Simulation summary

PBEsol gives monoclinic Cu3Au2Sn in C2/m (remark: doubtful: the cells may differ in a second way, such as a distortion that only some of them made, so their differences needn't come from the stated change) a highest zone-centre vibration of the computed cell of 196.3 cm⁻¹. HSE06 gives orthorhombic La4Pt4SbAs3 in Imm2 an energy of formation of -1.50 eV per atom. r2SCAN predicts that rhombohedral Ta3Cr2 in R-3m has a density of 13.98 g/cm³, a mean distance to the nearest neighbour of 2.638 Å, a lattice constant a of 4.354 Å, a lattice constant c of 14.04 Å and a mean distance from the Cr site to its 8 nearest neighbours of 2.674 Å. r2SCAN+D3(BJ) gives trigonal BaPtSeO6 in P312 a volume of 14.3 Å³ per atom.